{"formula": "BiCa2Br", "sg": "R-3m", "case": "uniaxial [0001] strain of +2%", "xc": "r²SCAN", "remark": "without LO-TO splitting", "maximum zone-center phonon frequency (no LO-TO splitting) [cm-1]": 201}
{"formula": "Zn2Ni2CoFe3N2", "sg": "Fmmm", "xc": "r²SCAN", "average DOS within approximately ±0.4 eV of the Fermi level [states/eV per atom]": 0.446, "electron spin polarization in an energy window around E_F [%]": -52.03, "highest zone-center phonon frequency of the computed cell [cm-1]": 699.2, "highest spin magnetic moment among all atomic sites [Bohr magnetons]": 2.438}
{"formula": "AlAgAu2", "sg": "R-3m", "xc": "GGA-PBEsol", "lattice constant a [Å]": 2.993, "c [Å]": 25.75, "mass per unit volume [g/cc]": 13.19, "avg. NN distance r_NN [Å]": 2.692}
{"formula": "ZnRu4La2Ge3", "sg": "P-4m2", "xc": "r²SCAN", "atomic volume [Å^3/atom]": 18.6}
{"formula": "ZnCu2GeSe3Te", "sg": "Cm", "xc": "SCAN", "remark": "doubtful: it includes the strain energy of another functional's geometry", "E_f [eV per atom]": -0.33}
{"formula": "Al7P2As3Sb2", "sg": "R3m", "case": "-1.5% (10-10) biaxial strain", "xc": "r²SCAN", "lowest optical phonon frequency at Γ (imaginary shown as negative) [cm-1]": 37.76}
{"formula": "SnTiBa2O6", "sg": "Amm2", "xc": "GGA-PBEsol", "atomic volume [Å^3/atom]": 13.4}
{"formula": "SnMg2GeAsP3", "sg": "P1", "xc": "mBJ", "hole effective mass (harmonic mean over directions) [mₑ]": 0.383}
{"formula": "ZnAg2SiS4", "sg": "I-42m", "xc": "vdW-DF2", "electron effective mass [mₑ]": 0.16}
{"formula": "PdV2C", "sg": "R3m", "xc": "LDA", "remark": "doubtful: it includes the strain energy of another functional's geometry", "E_f [eV per atom]": -0.45}
{"formula": "Ni2LaP2", "sg": "I4/mmm", "case": "pressurized to 5 GPa", "xc": "MS0", "average DOS within approximately ±0.2 eV of the Fermi level [states/eV per atom]": 0.350}
{"formula": "PbSrNa2I6", "sg": "R3", "xc": "PET-OMat-S (machine-learned potential)", "Hill-averaged shear modulus G_H [GPa]": 5.58, "aggregate Young's modulus Y (VRH) [GPa]": 14.80, "elastic constant C11 [GPa]": 20.67, "elastic constant C12 [GPa]": 10.20, "elastic constant C13 [GPa]": 11.47, "elastic constant C33 [GPa]": 20.98}
{"formula": "Y3LaBa3O9", "sg": "R3", "xc": "r2SCAN+D3(BJ)-ATM", "remark": "doubtful: it includes the strain energy of another functional's geometry", "E_f [eV per atom]": -3.46}
{"formula": "OsSrCs2O6", "sg": "Fm-3m", "xc": "HSEsol", "theoretical band-gap energy [eV]": 2.36}
{"formula": "LiAlS2", "sg": "P-3m1", "xc": "HSE", "remark": "doubtful: it includes the strain energy of another functional's geometry", "E_f [eV per atom]": -1.34}
{"formula": "TaNbO2Br4I2", "sg": "Cm", "case": "-0.8% uniaxial strain along [001]", "xc": "r2SCAN+D3(BJ)", "lattice constant a [Å]": 14.02, "length of lattice vector b [Å]": 3.834, "c [Å]": 11.99, "mass per unit volume [g/cc]": 5.229, "avg. NN distance r_NN [Å]": 2.327, "minimum distance from Br to its nearest neighbors [Å]": 2.436}
{"formula": "AuPdAgZr", "sg": "Pmmm", "case": "same cell size and shape as ZrRhPdAu", "xc": "HSE", "theoretical band-gap energy [eV]": 0.00}
{"formula": "CuRuZrSc", "sg": "F-43m", "xc": "GGA-PBEsol", "average DOS within approximately ±0.2 eV of the Fermi level [states/eV per atom]": 0.668, "Hill-averaged shear modulus G_H [GPa]": 45.63, "aggregate Young's modulus Y (VRH) [GPa]": 124.0, "elastic constant C11 [GPa]": 187.4, "elastic constant C12 [GPa]": 125.0, "elastic constant C44 [GPa]": 58.89}
{"formula": "Sn4SSe2Te", "sg": "P2/m", "xc": "GGA-PBEsol", "remark": "without LO-TO splitting", "maximum zone-center phonon frequency (no LO-TO splitting) [cm-1]": 158}
{"formula": "GaHf2O", "sg": "P6_3/mmc", "xc": "r2SCAN-L", "atomic volume [Å^3/atom]": 15.2}
{"formula": "Ag2MgSiTe4", "sg": "I-4", "xc": "PET-OMat-S (machine-learned potential)", "bulk elastic modulus [GPa]": 39}
{"formula": "Sn3NbS8", "sg": "P-3m1", "xc": "LDA", "lowest optical phonon frequency at Γ (imaginary shown as negative) [cm-1]": -66.43}
{"formula": "Pb4CdSTe4", "sg": "R-3m", "case": "at 4 GPa", "xc": "r²SCAN", "lattice constant a [Å]": 4.375, "c [Å]": 53.31, "mass per unit volume [g/cc]": 8.362, "avg. NN distance r_NN [Å]": 3.050, "minimum distance from S to its nearest neighbors [Å]": 2.956, "first-shell S bond distance (max.) [Å]": 2.956}
{"formula": "PdSc", "sg": "Pm-3m", "xc": "GGA-PBEsol", "average DOS within approximately ±0.4 eV of the Fermi level [states/eV per atom]": 0.718}
{"formula": "Ba2CuO4", "sg": "I4/mmm", "xc": "r²SCAN", "average DOS within approximately ±0.2 eV of the Fermi level [states/eV per atom]": 0.426}
{"formula": "Sr3Ta2O8", "sg": "R-3m", "case": "on the lattice of Ba3Ta2O8", "xc": "HSE", "theoretical band-gap energy [eV]": 5.31}
{"formula": "Sr8CoIrAu2", "sg": "I4/mmm", "xc": "LDA", "net spin moment [μB/atom]": 0.00}
{"formula": "Al2CuNiCo", "sg": "P3m1", "case": "[0001], [1-100] shear strain component = +4.5%", "xc": "PET-OMat-S (machine-learned potential)", "strain energy [meV/atom]": 3.749, "τ [GPa]": 2.025}
{"formula": "Bi2Ag2LaSr", "sg": "P-3m1", "xc": "optPBE-vdW", "E_f [eV per atom]": -0.61}
{"formula": "ZrSeTe", "sg": "C2/m", "xc": "HSE", "remark": "doubtful", "theoretical band-gap energy [eV]": 0.22}
{"formula": "Zn2MgSSe2", "sg": "I-4m2", "xc": "BEEF-vdW", "theoretical band-gap energy [eV]": 1.84}
{"formula": "Sn2Ge2S3Se", "sg": "Cm", "case": "-1% (001) biaxial strain", "xc": "LDA", "atomic volume [Å^3/atom]": 21.6}